Calculated properties

[r2SCAN] Mg4Rh2AuCu (space group R-3m), neutral Rh-on-Cu antisite, 32-atom cell, from the pure elements: formation energy = -1.19 eV
[PET-OMat-S (machine-learned potential)] La₂AgCu₃As₄ (space group P4̄m2), neutral La vacancy defect, 30-atom host supercell, chemical potentials taken from the elemental phases: formation energy = 3.62 eV
[HSE06] Pb4Sn3S6Se (space group Cm), neutral Pb vacancy (site 4 of 4), 42-atom cell, from the pure elements (remark: doubtful: it includes the strain energy of another functional's geometry): formation energy = 1.51 eV
[r2SCAN+rVV10] Zr₃Co₄Ge₂Si₂ (space group Immm), neutral Zr vacancy defect (12-fold site), 33-atom host supercell, chemical potentials taken from the elemental phases: formation energy = 4.68 eV